{"formula": "zinc at the (001) twist boundary (Σ5) of fcc copper", "case": "on Cu sites, solute coverage 1.56 atoms/nm²", "xc": "r2SCAN", "shortest Zn-Cu distance [Å]": 2.61, "Bader charge of the Zn solute [e]": 0.27, "expansion normal to the boundary, relative to the clean one [Å]": 0.02}